First-principles data

tetragonal Fe3B (310) surface in I-4, tetragonal; r2SCAN; surface energy: 2.6 J/m²
Sr2CaWO6 in P21/c, (001) surface; r2SCAN; surface energy: 1.1 J/m²
S1 V1 (10-10) surface in P63/mmc, hexagonal; r2SCAN; surface energy: 1.2 J/m²
beta-NbON (111) surface; r²SCAN+rVV10; surface energy: 1.7 J/m²
Bi3 Po2 Te2 (0001) surface in R-3m, rhombohedral; r²SCAN+rVV10; surface energy: 0.2 J/m²
In1 N1 Y2 (150) surface in Cmcm, orthorhombic; r2SCAN; surface energy: 1.0 J/m²
Cd1 K1 Rb1 Sn1 (021) surface in Pmmn, orthorhombic; r2SCAN (remark: perhaps lowered by a distortion); surface energy: 0.3 J/m²
Sc2SiBSe in P-6m2, (11-22) surface; r2SCAN; surface energy: 1.4 J/m²
ZrTe in P-6m2, (10-10) surface; r²SCAN+rVV10; surface energy: 1.5 J/m²
ordered Cs2Te1.5S1.5 (011) surface in P21/m, monoclinic; r²SCAN+rVV10; surface energy: 0.2 J/m²
half-Heusler ScAuSn (110) surface in F-43m, cubic; r2SCAN; surface energy: 1.4 J/m²
Al1 Ge1 Tc1 (001) surface in P4/mmm, tetragonal; r2SCAN; surface energy: 1.6 J/m²